First-principles data

[PBEsol] Si self-diffusion along the Σ11 (113)[1-10] symmetric tilt grain boundary in diamond-cubic Si, charge 0 (remark: not checked against measurements; not relaxed in its magnetic state): vacancy migration barrier along [1-10] (Si vacancy) = 1.20 eV, vacancy migration barrier along [33-2] (Si vacancy) = 1.20 eV